r²SCAN (VASP) predicts that Ga on Si's site at the stacking fault (4,1) on (0001) in silicon carbide (space group P6_3mc) (4H crystal, Zhdanov numbers ordered toward the Si face, Q = -1, vs. the same defect on a hexagonal bulk site on the energetically favored side of the polar fault) (remark: not checked against measurements; uncertain by about 0.005 eV from the potential step across the fault) has a site energy at 0.3 Å from the fault center toward the cation face (cubic stacking) of 0.018 eV, a segregation energy E_seg (negative if favorable) in locally cubic stacking, 2.2 Å from the fault center on the anion-face side of 0.085 eV, an E_seg (hexagonal stacking, 2.8 Å from the fault midplane toward the cation face) of -0.063 eV, a segregation energy E_seg (negative if favorable) in locally cubic stacking, 4.7 Å from the fault center on the anion-face side of 0.131 eV and a segregation energy E_seg (negative if favorable) in locally cubic stacking, 9.8 Å from the fault center on the anion-face side of 0.125 eV.